{"formula": "ZnSr₃O", "sg": "Pm-3m", "case": "fixed Ca₃ZnO cell", "xc": "DFT-PBEsol", "DOS near EF (about ±0.2 eV) [states/eV per atom]": 0.821, "ħω_p (directional average) [eV]": 3.513, "(ρλ)_avg over directions [10⁻¹⁶ Ω m²]": 15.79}
{"formula": "Pb₄CGe₃", "sg": "P3m1", "xc": "DFT-HSE06", "DOS near EF (about ±0.2 eV) [states/eV per atom]": 0.240}
{"formula": "Al₃FeMn₂", "sg": "P4/mmm", "case": "shear strain of +6.75% between the [001] and [110] directions", "xc": "optB86b-vdW", "DOS near EF (about ±0.2 eV) [states/eV per atom]": 0.725, "spin polarization around the Fermi energy [%]": -44.38, "max. atomic spin moment ms [μ_B]": 1.999}
{"formula": "Al₄InPt₅", "sg": "P4/mmm", "xc": "DFT-r2SCAN", "DOS near EF (about ±0.2 eV) [states/eV per atom]": 0.276}
{"formula": "MoTa₂", "sg": "Fmmm", "xc": "r2SCAN+SOC", "DOS near EF (about ±0.2 eV) [states/eV per atom]": 0.892, "Fermi-surface average of vF [10⁵ m/s]": 5.686}
{"formula": "Zn₂CuY₃", "sg": "P-3m1", "xc": "DFT-r2SCAN", "DOS near EF (about ±0.2 eV) [states/eV per atom]": 0.794, "ħω_p (directional average) [eV]": 3.772, "intraband plasma frequency ωp (E ∥ ab) [eV]": 3.966, "Drude plasma frequency for light polarized along c [eV]": 3.351, "(ρλ)_avg over directions [10⁻¹⁶ Ω m²]": 15.02, "(ρλ)_ab [10⁻¹⁶ Ω m²]": 13.59}
{"formula": "CuTi₃N", "sg": "P6₃/mmc", "xc": "SCAN+rVV10", "DOS near EF (about ±0.2 eV) [states/eV per atom]": 0.690}
{"formula": "TaNiSi", "sg": "F-43m", "case": "at 10 GPa", "xc": "LAK", "DOS near EF (about ±0.2 eV) [states/eV per atom]": 0.632, "Fermi-surface average of vF [10⁵ m/s]": 4.211}
{"formula": "BiCdCs", "sg": "P4/nmm", "case": "shear strain of +5.4% between the [100] and [001] directions", "xc": "HSE12s", "DOS near EF (about ±0.2 eV) [states/eV per atom]": 0.061, "strain energy Es [meV atom⁻¹]": 2.095, "τ [GPa]": 0.320}
{"formula": "L12 Rh₃Ti", "case": "+3% [001] uniaxial strain, lateral dimensions fixed", "xc": "DFT-r2SCAN", "DOS near EF (about ±0.2 eV) [states/eV per atom]": 0.903, "Fermi-surface average of vF [10⁵ m/s]": 4.123, "strain energy Es [meV atom⁻¹]": 14.11, "axial stress under uniaxial loading (tensile positive) [GPa]": 10.45}
{"formula": "NiAlW₂", "sg": "Pmm2", "case": "fixed W₂IrNi cell", "xc": "optB86b-vdW", "DOS near EF (about ±0.2 eV) [states/eV per atom]": 0.887, "Fermi-surface average of vF [10⁵ m/s]": 2.692}
{"formula": "rock-salt ZnTe", "sg": "Fm-3m", "xc": "OFR2", "DOS near EF (about ±0.2 eV) [states/eV per atom]": 0.493, "Fermi-surface average of vF [10⁵ m/s]": 6.342}
{"formula": "PbSc₃", "sg": "Pm-3m", "xc": "DFT-r2SCAN", "DOS near EF (about ±0.2 eV) [states/eV per atom]": 2.170, "Fermi-surface average of vF [10⁵ m/s]": 1.850}
{"formula": "Sn₂Ir₂Al", "sg": "P-3m1", "xc": "DFT-HSE06", "DOS near EF (about ±0.2 eV) [states/eV per atom]": 0.226, "Hill-averaged shear modulus GH [GPa]": 55.83, "aggregate Young's modulus Y (VRH) [GPa]": 150.8, "C11 [GPa]": 220.4, "C12 [GPa]": 132.4, "C13 [GPa]": 138.2}
{"formula": "Cd2Si", "sg": "Fm-3m", "xc": "vdW-DF2", "DOS near EF (about ±0.2 eV) [states/eV per atom]": 0.318, "Fermi-surface average of vF [10⁵ m/s]": 8.370, "Hill-averaged shear modulus GH [GPa]": 7.77, "aggregate Young's modulus Y (VRH) [GPa]": 21.57, "C11 [GPa]": 42.53, "C12 [GPa]": 27.09}
{"formula": "ZrSi2CGe2", "sg": "Imm2", "xc": "DFT-PBEsol", "DOS near EF (about ±0.2 eV) [states/eV per atom]": 0.329}
{"formula": "CuAgLa₂", "sg": "P4/mmm", "xc": "r2SCAN+SOC", "DOS near EF (about ±0.2 eV) [states/eV per atom]": 0.889, "Fermi-surface average of vF [10⁵ m/s]": 4.224}
{"formula": "TiZrHf₂N₄", "sg": "P4mm", "xc": "HISS", "DOS near EF (about ±0.2 eV) [states/eV per atom]": 0.301}
{"formula": "As₂O₂Te", "sg": "I4/mmm", "xc": "r2SCAN+D3(BJ)-ATM", "DOS near EF (about ±0.2 eV) [states/eV per atom]": 0.119}
{"formula": "AlCoIrZr", "sg": "F-43m", "case": "ε_biax = +1.2% in the (001) plane", "xc": "SCAN", "DOS near EF (about ±0.2 eV) [states/eV per atom]": 0.244, "Fermi-surface average of vF [10⁵ m/s]": 5.211, "spin polarization around the Fermi energy [%]": 99.77, "max. atomic spin moment ms [μ_B]": 1.400}
{"formula": "In₃CoBa", "sg": "Pm-3m", "case": "fixed BaRuIn₃ cell", "xc": "SOGGA", "DOS near EF (about ±0.2 eV) [states/eV per atom]": 0.648, "max. atomic spin moment ms [μ_B]": 0.000}
{"formula": "Ru₂CaBGe₂", "sg": "P4/mmm", "xc": "HISS", "DOS near EF (about ±0.2 eV) [states/eV per atom]": 0.253}
{"formula": "Z-phase CrNbN", "case": "+2% axial strain in the [001] direction", "xc": "DFT-HSE06", "DOS near EF (about ±0.2 eV) [states/eV per atom]": 0.293, "strain energy Es [meV atom⁻¹]": 6.226, "axial stress under uniaxial loading (tensile positive) [GPa]": 8.727}
{"formula": "MoRbTeO₆", "sg": "P312", "xc": "PBEsol+U", "remark": "doubtful: a missing or small moment may come from starting with too little spin, or none", "DOS near EF (about ±0.2 eV) [states/eV per atom]": 0.198}
{"formula": "VBaN₃", "sg": "Cmcm", "xc": "N12", "DOS near EF (about ±0.2 eV) [states/eV per atom]": 0.251}
{"formula": "ZrAuGe2", "sg": "P4/nmm", "xc": "DFT-PBEsol", "DOS near EF (about ±0.2 eV) [states/eV per atom]": 0.428, "Hill-averaged shear modulus GH [GPa]": 57.58, "aggregate Young's modulus Y (VRH) [GPa]": 150.5, "C11 [GPa]": 190.0, "C12 [GPa]": 118.7, "C13 [GPa]": 94.39}
{"formula": "SnCo₂Mn", "sg": "Fm-3m", "case": "ε_biax = -1.5% in the (001) plane", "xc": "DFT-HSE06", "DOS near EF (about ±0.2 eV) [states/eV per atom]": 0.596, "spin polarization around the Fermi energy [%]": -62.04, "max. atomic spin moment ms [μ_B]": 4.082, "expt.": "unstrained SnCo2Mn (L2_1, Fm-3m): ordered moment = 3.6 μB (for Mn)"}
{"formula": "4H-silver", "sg": "P6₃/mmc", "case": "-1.2% axial strain in the [11-20] direction", "xc": "DFT-HSE06", "DOS near EF (about ±0.2 eV) [states/eV per atom]": 0.240, "Fermi-surface average of vF [10⁵ m/s]": 14.85, "axial stress under uniaxial loading (tensile positive) [GPa]": -0.839}
{"formula": "Hf₂As₂Se", "sg": "P-3m1", "xc": "rSCAN", "DOS near EF (about ±0.2 eV) [states/eV per atom]": 0.018}
{"formula": "Ga₆Ir₂CeLa", "sg": "Amm2", "case": "ε_biax = +1% in the (001) plane", "xc": "SOGGA", "DOS near EF (about ±0.2 eV) [states/eV per atom]": 0.946, "strain energy Es [meV atom⁻¹]": 1.222, "average in-plane normal stress (+ tensile, − compressive) [GPa]": 0.927}
{"formula": "tantalum diantimonide", "sg": "Immm", "xc": "DFT-PBEsol", "DOS near EF (about ±0.2 eV) [states/eV per atom]": 0.865}
{"formula": "In₂Cu₂Sr", "sg": "I4/mmm", "xc": "DFT-PBEsol", "DOS near EF (about ±0.2 eV) [states/eV per atom]": 0.498}